Task: estimate the r²SCAN+rVV10 result for Bi2O2Te [I4/mmm].
Answer: bulk elastic modulus 84 GPa

Task: estimate the r2SCAN result for hexagonal YAg2Zn3 intermetallic [No. 191].
Answer: bulk elastic modulus 95 GPa

Task: estimate the r2SCAN result for Li4IrO4 [I4/m].
Answer: bulk elastic modulus 66 GPa

Q: What does r2SCAN give for rhombohedral PrThCo4 intermetallic [No. 160]?
A: The bulk elastic modulus is 94 GPa.

Q: What does r2SCAN give for InMo6Se4S4 [P1]?
A: The bulk elastic modulus is 63 GPa.

Q: What does r2SCAN give for hexagonal CaCu2Zn3 intermetallic [No. 191]?
A: The bulk elastic modulus is 85 GPa.

Q: What does r2SCAN give for tetragonal magnesium iron cobalt germanide Mg16FeCo15Ge16 [No. 121]?
A: The bulk elastic modulus is 90 GPa.

Task: estimate the r²SCAN+D4 result for rhombohedral HoSbTe3 [No. 166].
Answer: bulk elastic modulus 26 GPa

Q: What does r²SCAN+U+rVV10 give for triclinic Mn7As10O18Br8 [No. 2]?
A: The bulk elastic modulus is 26 GPa.

Q: What does r²SCAN+rVV10 give for monoclinic P4O3S6 [No. 11]?
A: The bulk elastic modulus is 12 GPa.

Task: estimate the r2SCAN result for monoclinic terbium orthotantalate (TbTaO4) [No. 13].
Answer: bulk elastic modulus 165 GPa

Task: estimate the r²SCAN+rVV10 result for cubic MnGa4 intermetallic [No. 229].
Answer: bulk elastic modulus 93 GPa

Task: estimate the r2SCAN result for hexagonal TbDy intermetallic [No. 187].
Answer: bulk elastic modulus 41 GPa

Task: estimate the r²SCAN+U result for orthorhombic barium manganese oxide Ba8Mn8O23 [No. 38].
Answer: bulk elastic modulus 99 GPa

Task: estimate the r2SCAN result for tetragonal MgPd14Sn intermetallic [No. 123].
Answer: bulk elastic modulus 171 GPa

Task: estimate the r2SCAN result for orthorhombic hafnium zirconium arsenide HfZrAs [No. 58].
Answer: bulk elastic modulus 137 GPa